DFT results

Q: What does MS1 give for Cr3Si-type Nb$_3$Rh?
A: The density of states within about 0.2 eV of the Fermi level is 0.678 states/eV per atom.